Simulation summary

r2SCAN+SOC gives a neutral H interstitial in MgIr2In (space group P4/mmm) (32-atom cell, from the pure elements) (remark: doubtful: it includes the strain energy of another functional's geometry) an energy of formation of -0.16 eV. rVV10 predicts that a free-standing 2D crystal of SiBiTe3 (space group R-3) (1 monolayer) has an enthalpy of formation of -0.06 eV/atom.